## S_O near the amorphous HfO2/MoS2 monolayer heterointerface, site in the amorphous HfO2 film, 1.4 Å off interface 2, CN = 3 (Hf)
HISS results
remark: one site in one model; includes a wider rearrangement of the stack; its depth differs with its charge; the same calculation in HSE06 missed its lab check
transition level above valence band of monolayer MoS2 (+4/+2): 0.73 eV

## interstitial hydrogen close to the interface of a-Al2O3 on 1L MoS2, 0.4 Å deep on the ML MoS2 side of interface 1, +1 charge state bonded to 1 O, -1 charge state bonded to 1 S
TASK results
remark: one site in one model; one charge is only metastable; includes a wider rearrangement of the stack; its depth differs with its charge; the same calculation in HSE06 missed its lab check
transition level above valence band of monolayer MoS2 (+1/0): 3.99 eV